DFT results

Compound	System	Method	Remark	Result
reaction cyclo[CH(SiH3)CHCHCHCH]* → cyclo[CH(SiH2)CHCHCHCH]* + H* on Si-terminated C49-TiSi2(021) (axes a < c < b)	-	optB88-vdW//rev-vdW-DF2	not checked against measurements	reaction energy with each species adsorbed separately -0.05 eV
the reaction cyclo[C(CH2CH3)CH2CH2CHCH]* → EtCpH* + H* on Mo(110)	EtCpH: 1-ethylcyclopentadiene	r2SCAN+rVV10//rev-vdW-DF2	not checked against measurements	reaction energy with each species adsorbed separately -0.59 eV
AlFI$_{3}$* → AlFI$_{2}$* + I* on the Al-terminated Al$_{3}$Ti(110) surface	-	rev-vdW-DF2	this method puts whole depositions too far uphill	reaction energy with each species adsorbed separately -0.88 eV
SiO$_{2}$(101) surface in the α-cristobalite phase with a silanol number of 4.9 OH/nm² (single silanols)	etch step (*O)3Ti(OH) + HF(g) → (*O)3TiF + H2O(g) (HF replacing OH; Ti in place of the reacting Si atom), 1.63 nm² surface cell	r2SCAN+rVV10	not checked against measurements	ΔE$_{rxn}$ with reactants and products at infinite separation -0.40 eV; energy of the adsorbed products relative to the separated reactants -1.13 eV; desorption energy of the gas-phase product 0.73 eV
OH-covered Cu$_{2}$O(100) (5.6 bridging OH per nm²), a model for native Cu oxide	reaction C6H11O* + H2 → C6H12O + H* at a full inhibitor layer of 3-hexyne (bound by hexyne + H* → C6H11*; 2.8 per nm²), 1.43 nm² supercell	optB88-vdW//r2SCAN+rVV10	r2SCAN+rVV10 missed its lab check on layers' densities and losses	reaction energy between isolated reactants and isolated products 0.93 eV
amorphous InGaZnO4	reaction Zn-O + HF → Zn-F + H-O of one molecule with one Zn-O bond, mean over 3 typical bonds	r2SCAN on r2SCAN+rVV10 geometries	the same calculation in r2SCAN+rVV10 missed its lab check on reaction energies; a learned potential made the glass; the search is unsure in glasses with a metal; many such bonds gave no path; at some sites the attacked bond doesn't fully break; at some sites it includes a lasting rearrangement of the glass	energy of reaction from the separated gas molecule and glass, negative when energetically favored -0.01 eV
the reaction SiH2Cl2* → SiH2Cl* + Cl* on Si-terminated CoSi2(111)	-	RPBE//rev-vdW-DF2	not checked against measurements	reaction energy with each species adsorbed separately -0.40 eV
reaction Ir(EtCp)* → Ir* + (EtCp)* on Ir(111)	-	r2SCAN+rVV10//rev-vdW-DF2	this method puts whole depositions too far uphill	reaction energy with each species adsorbed separately 0.68 eV